First-principles data

Crystal & Space group & Method & Modulus of rigidity [GPa] & Elastic modulus (E) [GPa] \\
\hline
Y2SeCl2 & R-3m & r²SCAN+D4 & 11 & 28 \\